Computed values

a-InGaZnO (In:Ga:Zn = 2:1:1), In atom (neighbours O at 2.09, 2.16, 2.17, 2.17, 2.19 and 2.59 Å; nearest metal Ga at 3.00 Å; 4.67 Å from the defect) at an O vacancy (charge +1; the missing O was bonded to 1 In, 1 Ga and 1 Zn; nearest metals Ga at 1.8 Å, In at 2.3 Å, Zn at 2.6 Å, Ga at 3.4 Å and Zn at 3.5 Å) by LAK on r²SCAN geometries (remark: not checked against measurements; a learned potential made the glass; it may ionize in a larger cell; the isotropic part lacks core polarization; this form is never the stable one in HSE06) → A_iso(¹¹⁵In) 64.0 MHz, ¹¹⁵In hyperfine interaction along the principal axis of weakest coupling 62.8 MHz, second-strongest principal hyperfine coupling to the indium-115 nucleus 62.9 MHz, principal value of A(¹¹⁵In) with the largest magnitude 66.3 MHz
amorphous Y2Si2O7, reaction Si-O + H2O → Si-OH + H-O of one molecule with one Si-O bond, at one 1.66 Å bond picked as typical, with the attacked Si bonded to 4 O, and the leaving O to 1 Si and 2 Y at angles of 99° and 126° to the bond by rev-vdW-DF2 on r²SCAN+rVV10 geometries (remark: not checked against measurements; a learned potential made the glass; other bonds change too; the search is unsure in glasses with a metal) → relative energy ΔE of the reactant complex (free gas + empty glass = 0) 0.65 eV
the reaction cyclo[CH2CH2CHCHCH]* → CpH* + H* on N/Ti-terminated TiN(100) by rev-vdW-DF2 (remark: not checked against measurements) → energy of reaction with all species adsorbed separately 0.91 eV
amorphous In-Ga-Zn oxide (In:Ga:Zn = 3:1:2), O atom (neighbours In at 2.08 Å (which has 6 O), In at 2.14 Å (5 O), In at 2.15 Å (5 O), In at 2.63 Å (5 O); 2.65 Å from the defect) at an O vacancy (charge 0; the missing O was bonded to 3 In; nearest metals In at 1.8 Å, In at 1.8 Å, In at 2.1 Å, Ga at 3.6 Å and Zn at 3.7 Å) by LAK ΔSCF on r²SCAN geometries (remark: not checked against measurements; a learned potential made the glass) → O 1s core-level binding energy shift relative to the O average in the defect-free film -0.03 eV
an isolated pair of neutral Mg and Tc atoms, lowest electronic state found, relative to the separate atoms by scalar-relativistic ωB97M-V (remark: not checked against measurements) → V(r = 1.8 Å) 3.432 eV, V(r = 2 Å) 1.420 eV, V(r = 2.2 Å) 0.592 eV, V(r = 2.4 Å) 0.116 eV
Al+Ta co-substituted Hf₀.₅Zr₀.₅O₂ with the tetragonal P42/nmc structure (cation-site fractions: 6.25% Al, 6.25% Ta), cell and ions relaxed to zero stress, single Hf₁₄Zr₁₄Al₂Ta₂O₆₄ SQS cell by DFT-LDA (remark: not checked against measurements; the tetragonal cell is distorted, and is tetragonal only on average) → average high-frequency dielectric constant ε∞ 5.30
HfNi₂Si₂ in I4/mmm, tetragonal by RPBE + Boltzmann transport (remark: the same calculation in r2SCAN missed its lab check) → phonon-limited electrical resistivity along a at 295 K 16.8 uOhm cm, c-axis phonon-limited resistivity at 295 K 9.11 uOhm cm, orientationally averaged phonon-limited resistivity at 295 K 13.1 uOhm cm
initially bare NiAl(110), after adsorbing 13.0 Cl per nm², removal of one surface atom as AlCl3(g), 0.92 nm² cell by rev-vdW-DF2//r²SCAN+rVV10 (remark: not checked against measurements; a rebuilt layer, which a real surface needn't reach; an upper bound; r2SCAN+rVV10's magnetism here may be an artefact) → lowest-energy removal cost among the sites examined, any ligands taken off the surface 1.16 eV
bare Cu(111) slab, reaction [C6H6N]* + Hf(MeCp)2Me(OMe) → Me* + [C6H6N]Hf(MeCp)2(OMe) (Hf(MeCp)2Me(OMe) = methoxo(methyl)bis(methylcyclopentadienyl)hafnium) at a full inhibitor layer of aniline (bound by aniline → C6H6N* + ½ H2; 5.4 per nm²), less one molecule per cell,, supercell area 1.48 nm², p_gas = 10 Pa by transition-state theory on rev-vdW-DF2//r²SCAN+rVV10 (remark: not checked against measurements; a higher saddle may lie on the way; a surface atom is drawn up, over an unknown barrier; an inhibitor lifts off the surface, over an unknown barrier; from a constrained structure, not a true saddle; with estimated vibrations) → Arrhenius activation energy Ea with the adsorbed state as initial state, T = 250 °C 1.48 eV, log10 of the forward rate constant from the adsorbed state (s⁻¹) at 250 °C -2.7, log10(k_−1/s⁻¹) for the reverse step at 250 °C 10.0, log10 of the reaction probability per surface collision at 250 °C -17.3
a-InGaZnO (In:Ga:Zn = 4:2:3), Ga atom (bonded to 4 O at 1.83 to 1.90 Å) (the lower in coupling of 2 such), non-defective cell, melt-quench realization 3 by r²SCAN with semicore states (remark: such values missed their lab check; a learned potential made the glass; the sign means little, as η is near 1) → ⁷¹Ga quadrupole coupling C_Q (eQV_zz/h) 9.6 MHz
a-InGaZnO (In:Ga:Zn = 1:3:2), O atom (bonded to 1 In, 1 Ga and 1 Zn; 3.20 Å from the defect) at interstitial H (charge -1; as a hydroxyl; nearest metals Ga at 2.4 Å, Ga at 2.4 Å, In at 2.6 Å, In at 2.6 Å and Ga at 3.0 Å) by DFT (r2SCAN) (remark: not checked against measurements; a learned potential made the glass; it may ionize in a larger cell; metals trap two of the electrons, and in HSE06 such forms are almost never as stable as charge +1; without the cell's charged background, about 0.2 eV higher per unit of positive charge; with the core hole its sign may differ) → ΔEB(O 1s, initial state) with respect to the pristine-film O average 0.03 eV, ΔEB(O 1s, initial state) with respect to the same site in the defect-free cell -0.05 eV
(OH + H)/Si(100)-(2×1) with one pair on every dimer and all pairs oriented alike along the row, gain peak (mostly the umbrella of CH3 bonded to C) in the infrared difference spectrum (after less before, reacting groups only, field normal to the surface, 20 cm-1 line width) of the step O-H* + Hf(NEtMe)4 → O-Hf(NEtMe)3* + HNEtMe, cell covering 1.2 square nanometres by r²SCAN+rVV10 (remark: not checked against measurements; this method's intensities are noisy on Si and Ge, and weak ones by twofold or more; the product may have lower forms) → IR intensity gained per cell (single-line equivalent at equal height) 5.5 km/mol